Task: estimate the PBE result for the (010) facet of orthorhombic zirconium titanium nitride (ZrTiN) [Cmmm, orthorhombic] (3.8 Å thick layer).
Answer: electronic density of states near the Fermi level (within about 0.2 eV) 1.031 states/eV per atom

Task: estimate the AM05 result for tetragonal barium hafnium zirconium oxide (Ba2HfZrO6) [P4/mmm, tetragonal].
Answer: calculated band-gap energy 3.24 eV

Task: estimate the PBE result for the (001) facet of tetragonal MnAu2 intermetallic [I4/mmm, tetragonal] (12.9 Å thick layer).
Answer: net magnetization 1.38 μB per atom

Task: estimate the PBEsol result for PtNiGeSi [Pmn21].
Answer: electronic density of states near the Fermi level (within about 0.2 eV) 0.293 states/eV per atom